Calculations on a (10-11)-oriented surface of NiCu in R-3m (8.5 Å thick film) with EV93 yield a net magnetic moment of 0.27 μB/atom. With DFT-r2SCAN, we obtain for a (101)-oriented surface of rutile molybdenum dioxide (7.8 Å thick film) (remark: doubtful) a surface energy of 1.52 J/m2. With r²SCAN+rVV10, we obtain for a sheet of Ca2MnI6 in P-31m (1 layer) a net magnetic moment of 0.56 μB/atom. With DFT-PBEsol, we obtain for a (110)-oriented surface of MnAu2Zn in Fm-3m (8.9 Å thick film) a surface energy of 1.20 J/m2. With DFT-PBEsol, we obtain for a (001) film of ScPdIn2 (thickness ≈ 11 Å, indices referred to the ordered cell, Al substituted for the outermost In) a mean distance to the nearest neighbour of 2.669 Å, a height between the outermost atoms of 9.502 Å and a distance from a replaced site to the nearest atom of the rest of the film of 2.543 Å. With DFT-HSE06, we obtain for Cs2AgCoI2Cl4 in C2/m a density of 3.933 g/cm³, a mean distance to the nearest neighbour of 2.651 Å, a lattice constant a of 12.68 Å, a lattice constant b of 7.827 Å, a lattice constant c of 7.104 Å and a β of the conventional cell of 97.25 °. With DFT-PBEsol, we obtain for In3GaTeSeS2 in Pm a lattice constant a of 4.585 Å, a lattice constant b of 4.057 Å, a lattice constant c of 10.76 Å, a density of 5.682 g/cm³, a mean distance to the nearest neighbour of 2.532 Å and a β of the conventional cell of 90.26 °. With HSE12s, we obtain for dinickel germanide in P-62m a density of states within about 0.4 eV of the Fermi level of 0.247 states/eV per atom. With DFT-r2SCAN, we obtain for CaPtAl in Pbcm a density of states within about 0.4 eV of the Fermi level of 0.419 states/eV per atom. Calculations on a (10-10)-oriented surface of CoSn8 in P-62m (6.9 Å thick film) with DFT-r2SCAN yield a surface energy of 0.27 J/m2. With SevenNet-l3i5 (machine-learned potential), we obtain for Fe2Co3Ni4 in C2/m (remark: doubtful: it relaxed to a cell whose proportions differ from the given one's by over 8%) a shear modulus (Hill average) of 76.77 GPa, a Young's modulus (Hill average) of 199.6 GPa, a Poisson's ratio (Hill average) of 0.300, a longitudinal speed of sound in a polycrystal of 5.479 km/s, a transverse speed of sound in a polycrystal of 2.931 km/s and an elastic Debye temperature of 440.9 K. Calculations on As substituting for P (6-fold site) in MgFe6P4 in P-6m2 (substituted fraction x = 1/12) with TM (remark: doubtful: it includes the strain energy of another functional's geometry) yield a substitution energy of 1.04 eV. With DFT-PBEsol, we obtain for Ca4Pd3Cu in Pmm2 a volume of 22.7 Å³/atom. Calculations on Sn2Pb3STe4 in Imm2 with DFT-r2SCAN yield a density of 7.128 g/cm³, a mean distance to the nearest neighbour of 3.007 Å, a lattice constant a of 4.497 Å, a lattice constant b of 22.46 Å, a lattice constant c of 6.463 Å and a mean distance from Pb to its nearest neighbour of 2.954 Å. With DFT-PBEsol, we obtain for a neutral Zr monovacancy in HfZr in P-6m2 (36-atom supercell at +3% (0001) epitaxial strain) a density of states within about 0.4 eV of the Fermi level of 1.005 states/eV per atom. With HSE12s, we obtain for a (010)-oriented surface of CdZn3S3Te in Cm (7.9 Å thick film) an ionization energy of 6.31 eV.